Sr2CuN2 in I4/mmm, No. 139 by r2SCAN meta-GGA => resistivity times mean free path, ρλ (along c) 27.62 10⁻¹⁶ Ω m²
TiCrNiAl in F-43m, No. 216, +2.4% uniaxial deformation along [001], cell otherwise fixed by MACE-MPA-0 (machine-learned potential) (remark: without LO-TO splitting) => top optical phonon 285 cm⁻¹
MnNiO2 in Cmmm by MN15-L (remark: doubtful) => density of states within about 0.2 eV of the Fermi level 0.407 states/eV per atom, spin polarisation near the Fermi level -34.27 %, largest spin moment on one atom 4.519 μB
Ga3BN3P in P3m1, No. 156 by GGA-PBEsol => volume 12 Å³ per atom
HfNb2Si2C5 in R3m, No. 160 by r2SCAN meta-GGA => lattice constant a 3.289 Å, lattice constant c 41.70 Å, density 6.128 g/cm³, mean distance to the nearest neighbour 1.976 Å
stannite-type Cu2ZnSnSe4 by r2SCAN meta-GGA => lowest optical phonon at the zone centre (negative if imaginary) 59.26 cm⁻¹
Au7Ge in Fm-3m, No. 225 by r2SCAN meta-GGA => volume 18 Å³ per atom
ordered Sn0.5Ge2.5N4 in F-43m, No. 216, biaxial ε_∥ = +1.6%, (001) plane by DFT-LDA => volume 10 Å³ per atom
B3N2P in I-4m2, No. 119 by r2SCAN meta-GGA => lowest optical phonon at the zone centre (negative if imaginary) 367.5 cm⁻¹, mean lattice thermal conductivity at 300 K 175.2 W/(m K), lattice thermal conductivity across the c axis at 300 K 198.0 W/(m K), mean lattice thermal conductivity at 300 K with a single isotope of each element 193.3 W/(m K)
CdIn2SiO6 in R3, No. 146 by r2SCAN meta-GGA (remark: without LO-TO splitting) => top optical phonon 703 cm⁻¹
ZnHfN2 in P3m1, No. 156 by HSE06 hybrid DFT => theoretical band gap 3.4 eV
ordered Cd0.25Zn0.75Se0.5Te0.5 in Cm, No. 8, biaxial ε_∥ = +1.2%, (001) plane by AM05 => theoretical smallest direct gap 0.511 eV
BaCu4As2 in Cmmm, No. 65, in the BaCu4P2 lattice by GGA-PBEsol => density of states within about 0.2 eV of the Fermi level 0.368 states/eV per atom
chalcopyrite MgSiAs2 in I-42d, No. 122 by HSE06 hybrid DFT => volume 23 Å³ per atom
BBr3 in P6_3/m, No. 176 by r²SCAN+D3(BJ) (remark: without LO-TO splitting) => top optical phonon 792 cm⁻¹
TaMoSi2As2 in P4mm, No. 99 by r²SCAN+SOC => volume 16 Å³ per atom